Hf0.5Zr0.5O2 (polar orthorhombic, No. 29) doped with Al on 6.25% of cation sites and F on 3.12% of anion sites, fully relaxed, single Hf15Zr15Al2O62F2 SQS / DFT-r2SCAN (remark: not checked against measurements) / mean optical dielectric constant 4.71
gaseous Zr(NMe2)3(OSiH3), name: tris(dimethylamido)(siloxo)zirconium / ωB97M-V without VV10//ωB97X-D3(BJ) / permanent dipole moment 1.84 D
perovskite (BaZrO3)_8 cell with 1 O missing and Al occupying 2 of the Zr positions, most favourable arrangement found, vanishing stress tensor, Amm2, pseudocubic setting a ≤ b ≤ c, single domain at 0 K, mechanically clamped / DFT (LDA) (remark: not checked against measurements) / secant permittivity along c between ±1 MV/cm 48.5 / induced polarization along c at 1 MV/cm 4.21 μC/cm² / dielectric energy density at an applied field of 1 MV/cm in the c direction 2.08 J/cm³
adsorbate-free Ir (111) facet, C atom (in C2H6N; bonded to 3 H and N; one of 2 alike) of reacted ZrCp(NMe2)3 (split into C9H17N2Zr (on Ir) and C2H6N (on Ir)), θ = 0.98 nm⁻² / RPBE ΔSCF on r2SCAN+rVV10 geometries (remark: not checked against measurements; other products may be lower) / C 1s binding energy plus the adsorbate-free surface's work function, minus the 1s binding energy of C bonded to 3 H and N in gas-phase ZrCp(NMe2)3 -0.32 eV
Al diffusion along the coincidence interface of Cu(111) with two sheets of graphene, matched at 12:13 surface cells, rotated by 16.1°, graphene strained by -1.5% and -1.5% / RPBE+D4 (remark: the same calculation in r2SCAN missed its lab check; an idealized interface) / energy of substitutional Al relative to the lowest-energy Al configuration there 0.00 eV / ΔE(Al_Cu–V_Cu) vs. the lowest-energy Al configuration there 1.16 eV
monoclinic Ga2O3, titanium on the gallium site complexed with lithium on the gallium site, charge +1, spin 1, on the Ga site with 4 O at a mean 1.84 Å and the Ga site with 6 O at a mean 2.00 Å, about C1 symmetry, nucleus: Ga with 4 O at 1.82 to 1.89 Å, 1.89 Å from the atom with the most spin / PBEsol on HSE06 geometries / N↑ − N↓ in the atom's Voronoi cell -0.004 electrons
elementary step Ni(CO)4* ⟶ Ni(CO)3* + CO* on NiSi2(111) (Si termination) precovered with 5.2 CO/nm², cell cross-section 1.15 nm^2 / RPBE//rev-vdW-DF2 (remark: the surface itself rearranges; any barrier to entering the layer is left out) / apparent activation energy relative to the gas-phase reactant 1.68 eV
metathesis reaction NbHCl4 + BH3 → NbH2Cl3 + BH2Cl in the gas phase / r2SCAN-D4//ωB97X-D3(BJ) (remark: not checked against measurements) / ΔH_rxn at 298 K 40.9 kJ/mol